Computed values

According to r2SCAN+rVV10, the Y-on-Hf substitutional defect at a head-to-tail 90° domain wall parallel to (011) in polar o-phase (Pca21) Hf0.5Zr0.5O2 (a twin that exchanges b and c, by the operation (a,c,b), cations ordered in planes that alternate along a, charge -1, defect at (0, 0, 0) of the non-polar parent's cell, one defect per 75 Å² of wall, wall moving with oxygen staying in its cation tetrahedron) (remark: not checked against measurements; the periodic cell distorts the wall's potential step; uncorrected for its images' field, which can attract the wall) has a barrier to the wall stepping through the defect in the more favorable direction of 0.001 eV, a barrier to the wall stepping through the defect in the less favorable direction of 0.203 eV, a largest overall uphill energy for the domain wall to get past the defect, easier of the two directions of 0.264 eV and a highest overall energy barrier for domain-wall motion past the defect in the harder direction of 0.336 eV. At the rev-vdW-DF2 level, Ru(tmm)(CO)2 adsorbed on Al-terminated RuAl(100) (tmm: trimethylenemethane) (remark: this method missed its lab check; a bond is so stretched that an adsorbate may be little more than its pieces) shows a formation energy referenced to solid Ru and gas-phase CH4, H2O and H2 of 5.31 eV. At the r2SCAN level, an In atom (bonded to 5 O at 2.10 to 2.26 Å) in reduced-density amorphous InGaZnO4 (ρ = 4.75 g cm⁻³) (quenched, defect-free, sample ID 1) (remark: such values missed their lab check, which had only other elements; a learned potential made the glass) shows a ¹¹⁵In NMR quadrupolar coupling parameter C_Q of 248 MHz and a quadrupole asymmetry parameter η of 0.29. According to PBEsol ΔSCF on r2SCAN+rVV10 geometries, a surface Al atom (bonded to 2 Ni and Al, and to 2 F and Cl of the adsorbate; 1.5 Å above the adsorbate-free surface's top heavy atom) beside reacted ClF3 (split into Cl (on Al and Ni) and 3 × F (on Al)) on bare NiAl(110) (coverage 1.08 per nm²) (remark: its lab check passed, but had no case like this; its calibration, in a metal, may not carry over; other products may be lower) has an Al 2p3/2 core-electron binding energy (CEBE) from E_F on a scale anchored to one measured line of 73.54 eV. According to rev-vdW-DF2 on r2SCAN+rVV10 geometries, one Cu atom on free-standing monolayer 1H-MoS2 with one S vacancy in the top face, under 4% biaxial tensile strain (remark: the same calculation in r2SCAN+rVV10 missed its lab check) has an E_b at the lowest-energy site, relative to the free atom (positive = bound) of 3.21 eV and a ΔE at the most stable site, relative to an adatom on the defect-free sheet of -1.50 eV. At the r2SCAN+rVV10 on rescaled rev-vdW-DF2 geometries level, O incorporated at one Si lattice site in the surface plane of CoSi2(110) with mixed Co–Si termination (relaxed O position: off-site) (remark: the same calculation in rev-vdW-DF2 missed its lab check on pure metals; metastable, as the impurity lies lower away from the site) shows a substitution energy of O for Si (O referenced to gas-phase H2O minus H2, Si to solid Si) of 1.37 eV and a segregation energy E_seg with respect to the same type of site at a depth of 3.8 Å (negative if this site is favoured) of -1.75 eV. According to optB88-vdW//rev-vdW-DF2, the reaction CHCHCHC* → CCHCHC* + H* on Al/Ir-terminated IrAl(110) (remark: not checked against measurements) has an energy change of the surface reaction, each species adsorbed on its own of -0.21 eV. According to transition-state theory on optB88-vdW//r2SCAN+rVV10, the reaction Cl* + BuSH → SBu* + HCl (BuSH = butanethiol) on chlorinated monoclinic HfO2(-111) slab with a terminal Cl density of 2.3 nm⁻² and a bridging Cl density of 6.9 nm⁻² (lateral cell area 1.31 nm², under 10 Pa of gas) (remark: r2SCAN+rVV10 missed its lab check on sticking probabilities; includes the strain of a crowded layer) has an Arrhenius activation energy referenced to the adsorbed state at 250 °C of 1.69 eV, a log10 of the rate constant from the adsorbed state in s⁻¹ at 250 °C of -5.2, a common logarithm of the rate coefficient for the reverse process (per second) at 250 °C of 0.7 and a log10 of the reaction probability per impingement at T = 250 °C of -17.0.